Computed values

Within N12, TaV3Pt8Ni4 (I222) (remark: doubtful: it includes the strain energy of another functional's geometry) is found to have an energy of mixing from TaPt2Ni and VPt2Ni in the I-4m2 structure of 6.418 meV/atom. Within HSE06, Ta3VPt8Ni4 (I222) (remark: doubtful: it includes the strain energy of another functional's geometry) is found to have an energy of mixing from TaPt2Ni and VPt2Ni in the I-4m2 structure of -45.75 meV/atom.